At the DFT (r2SCAN) level, Sc6GeTe3S2 (space group C2) shows a transverse speed of sound in a polycrystal of 2.990 km/s and an elastic Debye temperature of 352.0 K.

According to DFT (PBEsol), Ni₈B₃C (space group P422, #89) has a transverse speed of sound in a polycrystal of 3.334 km/s and an elastic Debye temperature of 548.0 K.

According to PET-OMAD-S (machine-learned potential), Au₅Pd₃Nb (space group Imm2, #44) has a transverse speed of sound in a polycrystal of 1.697 km/s and an elastic Debye temperature of 226.0 K.

According to DFT (PBEsol), Lu2Rh5B4 (space group Fmmm) has a transverse speed of sound in a polycrystal of 3.052 km/s and an elastic Debye temperature of 431.8 K.

According to MEAM (force field), Co₅FeMn (space group P2/m, #10) has a transverse speed of sound in a polycrystal of 2.934 km/s and an elastic Debye temperature of 436.1 K.

At the DFT (PBEsol) level, CdZn2Te3 (space group Imm2) shows a transverse speed of sound in a polycrystal of 1.860 km/s and an elastic Debye temperature of 199.8 K.

According to DFT (r2SCAN), Zn₂Ni₃Mn (space group P3̄m1, #164) has a transverse speed of sound in a polycrystal of 2.961 km/s and an elastic Debye temperature of 432.7 K.

According to EAM (force field), Mo₅Ti₃Ta (space group Cm, #8) has a transverse speed of sound in a polycrystal of 3.067 km/s and an elastic Debye temperature of 401.7 K.

At the MACE-MPA-0 (machine-learned potential) level, Ni₂Pd₂CaSr₃As₈ (space group Cm, #8) shows a transverse speed of sound in a polycrystal of 2.035 km/s and an elastic Debye temperature of 246.2 K.

According to rev-vdW-DF2, H₂HgNBr (space group Pmma, #51) has a transverse speed of sound in a polycrystal of 1.280 km/s and an elastic Debye temperature of 167.9 K.

At the PET-OMat-S (machine-learned potential) level, CdZn₃Mg₄S₈ (space group P1, #1) shows a transverse speed of sound in a polycrystal of 2.715 km/s and an elastic Debye temperature of 321.8 K.

At the SevenNet-l3i5 (machine-learned potential) level, Zn₆TeSe₅ (space group C2, #5) shows a transverse speed of sound in a polycrystal of 2.102 km/s and an elastic Debye temperature of 248.7 K.